First-principles data

Cs2CuInBr6 (space group P4/mmm) was studied in HSEsol, where its volume equals 30.7 Å³/atom. Within r²SCAN+rVV10, Na2PO3 (space group P-31m, no. 162) is found to have a volume of 11.7 Å³/atom. ErPd2Si (space group Pnma) was studied in r²SCAN, where its volume equals 17.2 Å³/atom. Within GGA-PBE, K2HfSb2 (space group Ibam) is found to have a volume of 40.7 Å³/atom.